Relaxed structures from a DFT study of a vacancy of Sb in GaSb (F-43m)

They can include metastable forms, forms that only their symmetry keeps from distorting, and reference structures, such as a clean host or a free molecule. Many lattices were held, and may come from another functional. Learned potentials proposed many of the starting structures, and made any amorphous part.

A supercell with the defect (108 Ga and 107 Sb atoms, charge -1), relaxed in r2SCAN:
215
Lattice="0.0002 0 -18.3959 18.3976 0 -0.0002 0 -18.3979 0" pbc="T T T"
Ga 3.11 -15.265 -18.353
Ga 6.157 -12.245 -18.391
Ga 15.311 -9.221 -18.39
Ga 15.422 -3.033 -18.39
Ga 18.361 -6.203 -18.343
Sb 4.336 -1.629 -17.127
Sb 17.124 -1.432 -17.124
Sb 7.62 -16.902 -16.879
Sb 13.823 -16.877 -16.88
Sb 1.55 -16.849 -16.928
Sb 10.72 -13.831 -16.868
Sb 16.864 -13.784 -16.864
Sb 1.533 -10.732 -16.855
Sb 7.689 -10.715 -16.859
Sb 13.774 -10.749 -16.859
Sb 4.6 -7.679 -16.862
Sb 10.742 -7.633 -16.866
Sb 1.516 -4.626 -16.906
Sb 7.639 -4.587 -16.881
Sb 13.839 -4.563 -16.873
Sb 10.731 -1.532 -16.872
Sb 4.631 -13.744 -16.832
Sb 16.832 -7.721 -16.829
Ga 5.985 -3.039 -15.478
Ga 15.475 -0.023 -15.471
Ga 0 -15.342 -15.364
Ga 3.063 -6.13 -15.355
Ga 18.395 -3.039 -15.422
Ga 3.061 -0.03 -15.425
Ga 12.273 -15.357 -15.335
Ga 6.132 -15.342 -15.331
Ga 9.204 -12.277 -15.332
Ga 15.325 -12.266 -15.321
Ga 3.072 -12.245 -15.307
Ga 6.141 -9.196 -15.322
Ga 12.259 -9.188 -15.33
Ga 18.396 -9.22 -15.306
Ga 9.19 -6.105 -15.335
Ga 15.331 -6.125 -15.328
Ga 12.285 -3.053 -15.339
Ga 9.176 -0.012 -15.342
Sb 7.59 -1.555 -13.873
Sb 13.87 -1.511 -13.869
Sb 4.584 -16.902 -13.843
Sb 10.724 -16.884 -13.805
Sb 16.883 -16.878 -13.823
Sb 1.538 -13.813 -13.81
Sb 7.667 -13.808 -13.796
Sb 13.795 -13.813 -13.796
Sb 4.604 -10.715 -13.774
Sb 10.731 -10.733 -13.799
Sb 16.861 -10.747 -13.774
Sb 1.529 -7.655 -13.803
Sb 13.795 -7.657 -13.793
Sb 7.668 -7.649 -13.795
Sb 4.582 -4.587 -13.824
Sb 10.737 -4.58 -13.803
Sb 16.875 -4.564 -13.837
Sb 1.531 -1.534 -13.842
Ga 3.064 -15.368 -12.287
Ga 15.337 -15.357 -12.273
Ga 9.202 -15.342 -12.262
Ga 0.002 -12.289 -12.252
Ga 6.131 -12.277 -12.259
Ga 12.267 -12.267 -12.265
Ga 3.064 -9.175 -12.251
Ga 9.197 -9.196 -12.266
Ga 15.334 -9.187 -12.255
Ga 0.002 -6.099 -12.284
Ga 6.128 -6.105 -12.273
Ga 12.262 -6.12 -12.26
Ga 3.055 -3.052 -12.284
Ga 15.342 -3.055 -12.283
Ga 9.168 -3.049 -12.295
Ga 0.014 -0.016 -12.281
Ga 6.12 -0.012 -12.287
Ga 12.293 -0.01 -12.292
Sb 1.533 -16.882 -10.731
Sb 7.658 -16.884 -10.739
Sb 13.805 -16.883 -10.726
Sb 4.595 -13.831 -10.744
Sb 10.732 -13.802 -10.731
Sb 16.869 -13.829 -10.721
Sb 1.535 -10.73 -10.728
Sb 7.664 -10.733 -10.732
Sb 13.8 -10.731 -10.73
Sb 10.732 -7.662 -10.731
Sb 4.597 -7.634 -10.721
Sb 16.869 -7.633 -10.737
Sb 1.534 -4.581 -10.732
Sb 7.66 -4.58 -10.727
Sb 13.805 -4.581 -10.734
Sb 4.591 -1.532 -10.732
Sb 10.731 -1.534 -10.732
Sb 16.872 -1.533 -10.73
Ga 0.001 -15.367 -9.174
Ga 6.128 -15.357 -9.19
Ga 12.263 -15.342 -9.2
Ga 3.063 -12.292 -9.208
Ga 9.198 -12.267 -9.196
Ga 15.334 -12.275 -9.203
Ga 0.003 -9.17 -9.2
Ga 6.132 -9.189 -9.205
Ga 12.268 -9.195 -9.195
Ga 3.067 -6.097 -9.175
Ga 9.203 -6.12 -9.201
Ga 15.338 -6.105 -9.185
Ga 0.015 -3.051 -9.179
Ga 6.123 -3.053 -9.178
Ga 12.295 -3.051 -9.168
Ga 3.054 -0.016 -9.178
Ga 9.171 -0.01 -9.17
Ga 15.342 -0.012 -9.176
Sb 10.737 -16.883 -7.658
Sb 1.528 -13.811 -7.656
Sb 7.668 -13.813 -7.668
Sb 13.797 -13.806 -7.667
Sb 4.603 -10.749 -7.689
Sb 10.733 -10.731 -7.663
Sb 16.862 -10.715 -7.685
Sb 7.67 -7.657 -7.669
Sb 13.798 -7.649 -7.665
Sb 10.729 -4.581 -7.659
Sb 4.583 -16.877 -7.64
Sb 16.877 -16.901 -7.624
Sb 1.541 -7.645 -7.648
Sb 4.59 -4.563 -7.625
Sb 16.885 -4.583 -7.636
Sb 13.871 -1.557 -7.593
Sb 1.531 -1.531 -7.619
Sb 7.594 -1.511 -7.593
Ga 18.394 -12.247 -6.152
Ga 3.072 -9.221 -6.152
Ga 9.19 -15.356 -6.127
Ga 3.066 -15.337 -6.104
Ga 15.332 -15.341 -6.132
Ga 6.142 -12.266 -6.139
Ga 12.261 -12.275 -6.13
Ga 9.209 -9.186 -6.13
Ga 15.326 -9.196 -6.137
Ga 0.003 -6.115 -6.089
Ga 6.135 -6.125 -6.133
Ga 12.279 -6.105 -6.125
Ga 9.18 -3.055 -6.122
Ga 12.288 -0.012 -6.122
Ga 3.072 -3.034 -6.042
Ga 15.478 -3.037 -5.986
Ga 5.991 -0.023 -5.989
Ga 18.389 -0.034 -6.035
Sb 7.64 -16.878 -4.581
Sb 13.839 -16.901 -4.586
Sb 1.512 -16.843 -4.555
Sb 4.599 -13.784 -4.6
Sb 10.742 -13.829 -4.595
Sb 16.834 -13.747 -4.63
Sb 1.534 -10.732 -4.606
Sb 7.689 -10.746 -4.603
Sb 13.779 -10.715 -4.601
Sb 4.633 -7.721 -4.632
Sb 16.869 -7.678 -4.595
Sb 10.726 -7.633 -4.594
Sb 7.626 -4.565 -4.589
Sb 13.828 -4.583 -4.579
Sb 10.733 -1.533 -4.592
Sb 1.568 -4.611 -4.534
Sb 17.134 -1.648 -4.33
Sb 4.338 -1.431 -4.34
Ga 12.289 -15.367 -3.065
Ga 6.099 -15.342 -3.066
Ga 18.355 -15.269 -3.109
Ga 3.062 -12.26 -3.059
Ga 9.211 -12.288 -3.064
Ga 15.312 -12.246 -3.07
Ga 0.009 -9.205 -3.057
Ga 6.157 -9.22 -3.069
Ga 12.263 -9.169 -3.063
Ga 3.119 -6.203 -3.103
Ga 9.178 -6.099 -3.064
Ga 15.375 -6.115 -3.064
Ga 12.284 -3.051 -3.051
Ga 6.041 -3.039 -3.069
Ga 9.182 -0.016 -3.053
Ga 15.429 -0.034 -3.075
Ga 2.537 -18.353 -2.566
Ga 0.555 -3.124 -2.512
Sb 16.909 -16.842 -1.554
Sb 4.556 -4.625 -1.551
Sb 10.732 -16.882 -1.534
Sb 4.535 -16.849 -1.517
Sb 1.532 -13.793 -1.534
Sb 7.653 -13.813 -1.529
Sb 13.807 -13.811 -1.538
Sb 4.608 -10.732 -1.533
Sb 10.735 -10.729 -1.532
Sb 16.858 -10.732 -1.533
Sb 1.536 -7.672 -1.531
Sb 7.66 -7.654 -1.538
Sb 13.816 -7.644 -1.525
Sb 10.731 -4.581 -1.533
Sb 16.93 -4.611 -1.498
Sb 7.62 -1.534 -1.535
Sb 13.844 -1.531 -1.536
Ga 0.499 -18.353 -0.528
Ga 2.562 -3.127 -0.504
Ga 9.176 -15.368 -0.003
Ga 15.359 -15.336 -0.001
Ga 0.007 -12.26 -0.005
Ga 12.255 -12.291 -0.004
Ga 3.064 -9.206 -0.002
Ga 9.211 -9.175 -0.003
Ga 6.107 -6.13 -0.003
Ga 12.288 -6.097 0
Ga 9.179 -3.052 -0.011
Ga 6.038 -0.03 -0.006
Ga 12.285 -0.016 -0.013
